Computed values

When the reaction [C5H9O2]* + Hf(NMe2)4 → NMe2* + [C5H9O2]Hf(NMe2)3* (Hf(NMe2)4 = tetrakis(dimethylamido)hafnium) at a full inhibitor layer of pivalic acid (bound by tBuCOOH + OH* → C5H9O2* + H2O; 3.3 per nm²) on amorphous HfO₂ film surface with an areal OH density of 6.7/nm² (1.19 nm² supercell, gas pressure 10 Pa) is calculated with transition-state theory on r²SCAN+rVV10 (remark: not checked against measurements; a higher saddle may lie on the way; an unconfirmed saddle; one patch of a glass that a learned potential made; with estimated vibrations), the Arrhenius activation energy of the reaction from the adsorbed state (250 °C) is 1.91 eV, the log10 of the prefactor of the reaction from the adsorbed state in s⁻¹ (250 °C) is 7.5, the log10 of the rate constant of the reaction from the adsorbed state in s⁻¹ (250 °C) is -10.9 and the log10 of the forward rate per site in s⁻¹, ignoring the reverse reaction (250 °C) is -20.8.
When the gas-phase reaction TaCl4(NMe2) → TaCl4 + NMe2 is calculated with ωB97M(2)//PBE0-D3(BJ) (remark: not checked against measurements), the bond dissociation enthalpy at 298 K is 320.0 kJ/mol.
We ran r²SCAN ΔSCF on an O-site vacancy neighboring an interstitial H atom (V_{O}–Hᵢ) in α-Al₂O₃ (charge -1, atom: Al with 1 H at 1.78 Å and 4 O at 1.92 to 2.14 Å, 1.4 Å from the defect) (remark: such values missed their lab check, which had only other elements) and found that its core-level Al 2p binding-energy shift (relative to the perfect crystal) is -1.22 eV, its initial-state part of the Al 2p shift (relative to the perfect crystal) is -0.57 eV and its final-state (screening) part of the Al 2p shift (relative to the perfect crystal) is -0.65 eV.
When a Ga dangling bond (backed by three N) with added Cl near the interface of Al2O3 on Al0.25Ga0.75N(0001) (depth 0.8 Å in the Al₀.₂₅Ga₀.₇₅N, Ga-polar (0001) face against Al₂O₃, interface 1) is calculated with r2SCAN (remark: one site in one model; one charge is only metastable; a lower structure may be missing; the passivant also bonds to other atoms; the same calculation in HSE06 missed its lab check), the transition level above valence band of Al0.25Ga0.75N (+2/0) is -0.44 eV.
We ran r²SCAN+rVV10 on monoclinic (P21/c) ZrO2 with S on 6.25% of the anion sites (unstrained Zr₃₂O₆₀S₄ supercell) (remark: not checked against measurements) and found that its Hill bulk modulus is 176 GPa and its Hill shear modulus is 88 GPa.
We ran HISS on interstitial O in amorphous In-Ga-Zn-O with an In:Ga:Zn atomic ratio of 4:2:3 (site hosting a peroxo group at defect charge 0, one O having Zn and In neighbors at 1.91 and 2.18 Å respectively, its partner three In at 2.22, 2.28 and 2.31 Å) (remark: a learned potential made the glass; not checked against measurements, and a related check on crystals missed; one site in one model) and found that its transition level below conduction band (0/-2) is 1.51 eV and its transition level above valence band (0/-2) is 1.53 eV.
We ran ωB97X-D3(BJ) on gaseous FeCp(CO)2 (name: dicarbonyl(cyclopentadienyl)iron) and found that its Hirshfeld charge on the Fe atom is 0.05 e, its Hirshfeld charge on the cyclopentadienyl ligand is 0.03 e, its Hirshfeld charge on each carbonyl ligand is -0.04 e, its Hirshfeld spin population on the Fe atom is 1.01, its Hirshfeld spin population on the cyclopentadienyl ligand is 0.02 and its Hirshfeld spin population on each carbonyl ligand is -0.02.
When Sc adatom on a free-standing GaS monolayer containing a single top-layer S vacancy (adsorbed from above) is calculated with r²SCAN+rVV10, the Bader charge of Sc is 1.41 e, the Hirshfeld moment of Sc is 0.57 μB, the net spin moment is 1 μB, the shortest Sc-S distance is 2.60 Å and the shortest Sc-Ga distance is 2.64 Å.
We ran HSE06 ΔSCF on r²SCAN+rVV10 geometries on an N atom (bonded to 2 C, and to Si of the surface) of intact adsorbed 1,2,4-triazole on dried amorphous SiO₂ surface with strained, exposed Si and a free OH density of 1.4 nm⁻² (surface concentration Γ = 0.69 nm⁻²) (remark: not checked against measurements; one small patch, and a learned potential made the glass; the surface is metastable, as it has a lower form) and found that its core-level N 1s binding-energy shift (relative to N bonded to 2 C in gaseous triazole) is 2.39 eV.
When an interstitial O at the 180° domain wall on (010) in polar orthorhombic (Pca21) Hf0.5Zr0.5O2 (with the tetragonal pattern reversed and the polar layers in register, which is locally Pbca, cations ordered in planes that alternate along c, charge -2, defect at (0, 0, 0.5) of the non-polar parent's cell, one defect per 53 Å² of wall) is calculated with LDA on r²SCAN+rVV10 geometries (remark: not checked against measurements; the defect partly reverses its neighbours; the defect changes its form as the wall passes; uncorrected for its images' field, which can attract the wall), the size of its energy difference between the two domains is 0.001 eV.
When the Y + Os system (two neutral atoms in free space) (lowest state found, referenced to the free atoms) is calculated with scalar-relativistic PBE0 (remark: not checked against measurements), the interaction energy (0.35 Å apart) is 9996.5 eV, the interaction energy (0.4 Å apart) is 6872.0 eV, the interaction energy (0.45 Å apart) is 4827.6 eV, the interaction energy (0.5 Å apart) is 3412.5 eV, the interaction energy (0.6 Å apart) is 1806.3 eV and the interaction energy (0.7 Å apart) is 1035.1 eV.
When a C atom (bonded to H and 2 C; one of 5 alike) of intact adsorbed benzaldehyde on TiN(111), with a full layer of O in the places of the next N, and H on one O in three (coverage 1.08 per nm²) is calculated with r²SCAN on r²SCAN+rVV10 geometries (remark: an idealized termination; a bond of the surface opens), the Bader charge of C (ground state) is -0.12 e, the Bader charge of C (with the core hole, counting its charge) is -1.25 e, the adsorbate's gain of Bader electrons with the core hole (which overstates the charge transfer) is 0.67 and the range of the initial-state C 1s shifts over the like atoms (highest less lowest) is 0.23 eV.
We ran RPBE on a Hf-site vacancy (V_{Hf}) in Hf₂Si [I4/mcm] (remark: the same calculation in r2SCAN missed its lab check on diffusion in compounds) and found that its effective formation energy (stoichiometric crystal at 300 °C) is 3.63 eV.
We ran LDA on Sc-doped wurtzite ZnO with Sc on 4.17% of cation sites and charge-compensating vacancies on 2.08% of cation sites (σ = 0, single SQS configuration, Zn₄₅Sc₂O₄₈) (remark: not checked against measurements) and found that its longitudinal sound speed along c at open circuit is 5.87 km/s.
When the gas-phase release of a singly charged chlorine cation from TaCl₄(NC₄H₈)⁺ to form TaCl₃(NC₄H₈) (ligand: pyrrolidino) is calculated with ωB97M-V//ωB97X-D3(BJ) (remark: not checked against measurements), the dissociation energy at 0 K is 8.48 eV.
We ran optB88-vdW//rev-vdW-DF2 on on Ru(101̄5), the step Ru(CH₃C(CH₂)CHC(CH₂)CH₂)(a) → Ru(a) + CH₃C(CH₂)CHC(CH₂)CH₂(a) (remark: the same calculation in rev-vdW-DF2 missed its lab check; an earlier saddle may be higher; no saddle, and the path may rise further) and found that its energy of the proposed path's top above the adsorbed reactant is 0.58 eV.